Ca2Ga2O5 (Pbca)
functional: Boltzmann equation in r2SCAN
wave-like tunneling fraction of the lattice thermal conductivity at 300 K from the Boltzmann transport equation with r2SCAN: 30.84 %
mean relative spectral width of the phonon modes at 300 K from Boltzmann transport theory at the r²SCAN level: 3.11 %
direction-averaged lattice contribution to the thermal conductivity at 300 K from Boltzmann transport theory at the r2SCAN level: 2.64 W/(m·K)

karrooite (MgTi2O5) (Cmcm)
functional: Boltzmann equation in r2SCAN
wave-like tunneling fraction of the lattice thermal conductivity at 300 K from the Boltzmann transport equation with r2SCAN: 7.19 %
lattice thermal conductivity anisotropy κ_max/κ_min at 300 K (r2SCAN): 1.18
lowest directional κ_L at 300 K (r2SCAN): 9.18 W/(m·K)
mean relative phonon linewidth at 300 K (r2SCAN): 2.9 %
direction-averaged lattice contribution to the thermal conductivity at 300 K from Boltzmann transport theory at the r2SCAN level: 9.88 W/(m·K)

CdIn4P4Se (R3m)
functional: Boltzmann equation in r2SCAN
wave-like tunneling fraction of the lattice thermal conductivity at 300 K from the Boltzmann transport equation with r2SCAN: 0.54 %
anisotropy factor κ_lat(max)/κ_lat(min) at T = 300 K from the BTE with the r2SCAN meta-GGA: 1.71
smallest principal value of the lattice thermal conductivity tensor at 300 K from the Boltzmann transport equation with r²SCAN: 9.42 W/(m·K)
mean relative spectral width of the phonon modes at 300 K from Boltzmann transport theory at the r²SCAN level: 0.74 %
directionally averaged lattice contribution to the thermal conductivity at 300 K (DFT, r2SCAN): 13.86 W/(m·K)

MoTeSe (P-3m1)
functional: Boltzmann equation in r2SCAN+rVV10
remark: relaxed again to a volume 11% larger than its try's
wave-like tunneling fraction of the lattice thermal conductivity at 300 K from the Boltzmann transport equation with r2SCAN: 0.13 %
anisotropy factor κ_lat(max)/κ_lat(min) at T = 300 K from the BTE with the r2SCAN meta-GGA: 15.84
vdW-corrected r2SCAN phonon thermal conductivity κ_ph in the direction of poorest heat conduction at 300 K: 2.00 W/(m·K)
average frequency-normalised phonon broadening at 300 K from r2SCAN including dispersion interactions: 0.4 %
direction-averaged lattice contribution to the thermal conductivity at 300 K from Boltzmann transport theory at the r2SCAN level: 21.83 W/(m·K)

CuInW2O8 (C2/c)
functional: Boltzmann equation in r2SCAN
wave-like tunneling fraction of the lattice thermal conductivity at 300 K from the Boltzmann transport equation with r2SCAN: 12.25 %
anisotropy factor κ_lat(max)/κ_lat(min) at T = 300 K from the BTE with the r2SCAN meta-GGA: 2.14
smallest principal value of the lattice thermal conductivity tensor at 300 K from the Boltzmann transport equation with r²SCAN: 2.32 W/(m·K)
mean relative spectral width of the phonon modes at 300 K from Boltzmann transport theory at the r²SCAN level: 2.35 %
directionally averaged lattice contribution to the thermal conductivity at 300 K (DFT, r2SCAN): 3.37 W/(m·K)

KBiO2 (C2/c)
functional: Boltzmann equation in r2SCAN
wave-like tunneling fraction of the lattice thermal conductivity at 300 K from the Boltzmann transport equation with r2SCAN: 7.74 %
anisotropy factor κ_lat(max)/κ_lat(min) at T = 300 K from the BTE with the r2SCAN meta-GGA: 3.12
smallest principal value of the lattice thermal conductivity tensor at 300 K from the Boltzmann transport equation with r²SCAN: 1.24 W/(m·K)
mean relative spectral width of the phonon modes at 300 K from Boltzmann transport theory at the r²SCAN level: 4.17 %
direction-averaged lattice contribution to the thermal conductivity at 300 K from Boltzmann transport theory at the r2SCAN level: 2.36 W/(m·K)
mean phonon thermal conductivity κ_ph at 300 K and 20 nm grain size calculated with the r2SCAN functional: 1.18 W/(m·K)

Ti3GeO8 (C222)
functional: Boltzmann equation in r2SCAN
wave-like tunneling fraction of the lattice thermal conductivity at 300 K from the Boltzmann transport equation with r2SCAN: 6.87 %
anisotropy factor κ_lat(max)/κ_lat(min) at T = 300 K from the BTE with the r2SCAN meta-GGA: 1.46
smallest principal value of the lattice thermal conductivity tensor at 300 K from the Boltzmann transport equation with r²SCAN: 8.82 W/(m·K)
mean relative spectral width of the phonon modes at 300 K from Boltzmann transport theory at the r²SCAN level: 2.56 %
direction-averaged lattice contribution to the thermal conductivity at 300 K from Boltzmann transport theory at the r2SCAN level: 11.49 W/(m·K)
mean phonon thermal conductivity κ_ph at 300 K and 20 nm grain size calculated with the r2SCAN functional: 5.08 W/(m·K)

Ba2MgH6 (P-3m1)
functional: Boltzmann equation in r2SCAN
wave-like tunneling fraction of the lattice thermal conductivity at 300 K from the Boltzmann transport equation with r2SCAN: 4.13 %
anisotropy factor κ_lat(max)/κ_lat(min) at T = 300 K from the BTE with the r2SCAN meta-GGA: 1.26
lowest directional κ_L at 300 K (r2SCAN): 4.96 W/(m·K)
mean relative spectral width of the phonon modes at 300 K from Boltzmann transport theory at the r²SCAN level: 3.32 %
direction-averaged lattice contribution to the thermal conductivity at 300 K from Boltzmann transport theory at the r2SCAN level: 5.38 W/(m·K)

Gd3YO6 (R-3)
functional: Boltzmann equation in r2SCAN
wave-like tunneling fraction of the lattice thermal conductivity at 300 K from the Boltzmann transport equation with r2SCAN: 4.00 %
mean relative phonon linewidth at 300 K (r2SCAN): 1.7 %

BaSrMgP2 (Cmc21)
functional: Boltzmann equation in r2SCAN+rVV10
wave-like tunneling fraction of the lattice thermal conductivity at 300 K from the Boltzmann transport equation with r2SCAN: 4.03 %
anisotropy factor κ_lat(max)/κ_lat(min) at T = 300 K from the BTE with the r2SCAN meta-GGA: 2.35
smallest principal value of the lattice thermal conductivity tensor at 300 K from the Boltzmann transport equation with r²SCAN: 1.67 W/(m·K)
mean relative spectral width of the phonon modes at 300 K from Boltzmann transport theory at the r²SCAN level: 1.66 %
isotropically averaged lattice contribution to the thermal conductivity at 300 K (vdW-corrected r2SCAN): 2.83 W/(m·K)

Ga3AlBi4 (P-43m)
functional: Boltzmann equation in r2SCAN
wave-like tunneling fraction of the lattice thermal conductivity at 300 K from the Boltzmann transport equation with r2SCAN: 0.48 %
mean relative spectral width of the phonon modes at 300 K from Boltzmann transport theory at the r²SCAN level: 0.58 %

K2CuNbS4 (Fddd)
functional: Boltzmann equation in r2SCAN+rVV10
wave-like tunneling fraction of the lattice thermal conductivity at 300 K from the Boltzmann transport equation with r2SCAN: 19.64 %
anisotropy factor κ_lat(max)/κ_lat(min) at T = 300 K from the BTE with the r2SCAN meta-GGA: 3.38
smallest principal value of the lattice thermal conductivity tensor at 300 K from the Boltzmann transport equation with r²SCAN: 0.48 W/(m·K)
mean relative spectral width of the phonon modes at 300 K from Boltzmann transport theory at the r²SCAN level: 5.08 %
direction-averaged lattice contribution to the thermal conductivity at 300 K from Boltzmann transport theory at the r2SCAN level: 0.91 W/(m·K)
direction-averaged lattice thermal conductivity κ_L for 20 nm grains at 300 K from dispersion-corrected r2SCAN: 0.657 W/(m·K)

Cd2Ge2AsP3 (C2)
functional: Boltzmann equation in r2SCAN
wave-like tunneling fraction of the lattice thermal conductivity at 300 K from the Boltzmann transport equation with r2SCAN: 0.51 %
anisotropy factor κ_lat(max)/κ_lat(min) at T = 300 K from the BTE with the r2SCAN meta-GGA: 1.14
smallest principal value of the lattice thermal conductivity tensor at 300 K from the Boltzmann transport equation with r²SCAN: 9.90 W/(m·K)
mean relative spectral width of the phonon modes at 300 K from Boltzmann transport theory at the r²SCAN level: 0.84 %
direction-averaged lattice contribution to the thermal conductivity at 300 K from Boltzmann transport theory at the r2SCAN level: 10.53 W/(m·K)

Ba6Mg11F34 (P-1)
functional: Boltzmann equation in r2SCAN
wave-like tunneling fraction of the lattice thermal conductivity at 300 K from the Boltzmann transport equation with r2SCAN: 40.00 %
anisotropy factor κ_lat(max)/κ_lat(min) at T = 300 K from the BTE with the r2SCAN meta-GGA: 1.16
smallest principal value of the lattice thermal conductivity tensor at 300 K from the Boltzmann transport equation with r²SCAN: 1.67 W/(m·K)
mean relative spectral width of the phonon modes at 300 K from Boltzmann transport theory at the r²SCAN level: 3.40 %
directionally averaged lattice contribution to the thermal conductivity at 300 K (DFT, r2SCAN): 1.8 W/(m·K)

Cu2InAlTe4 (I-4)
functional: Boltzmann equation in r2SCAN+rVV10
wave-like tunneling fraction of the lattice thermal conductivity at 300 K from the Boltzmann transport equation with r2SCAN: 1.00 %
anisotropy factor κ_lat(max)/κ_lat(min) at T = 300 K from the BTE with the r2SCAN meta-GGA: 1.08
smallest principal value of the lattice thermal conductivity tensor at 300 K from the Boltzmann transport equation with r²SCAN: 7.85 W/(m·K)
mean relative spectral width of the phonon modes at 300 K from Boltzmann transport theory at the r²SCAN level: 1.20 %
isotropically averaged lattice contribution to the thermal conductivity at 300 K (vdW-corrected r2SCAN): 8.28 W/(m·K)

orthorhombic SnWO4
functional: Boltzmann equation in r2SCAN
wave-like tunneling fraction of the lattice thermal conductivity at 300 K from the Boltzmann transport equation with r2SCAN: 33.00 %
anisotropy factor κ_lat(max)/κ_lat(min) at T = 300 K from the BTE with the r2SCAN meta-GGA: 1.17
smallest principal value of the lattice thermal conductivity tensor at 300 K from the Boltzmann transport equation with r²SCAN: 1.62 W/(m·K)
mean relative spectral width of the phonon modes at 300 K from Boltzmann transport theory at the r²SCAN level: 6.80 %
direction-averaged lattice contribution to the thermal conductivity at 300 K from Boltzmann transport theory at the r2SCAN level: 1.72 W/(m·K)